compound & space group & method & hole effective mass m$_h$* harmonically averaged over directions [m₀] \\
\hline
Ga$_5$PAs$_3$Sb & No. 44 & LDA & 0.069 \\
Hf3Zr2S5Se5 & Cm & r2SCAN+D3(BJ) & 0.308 \\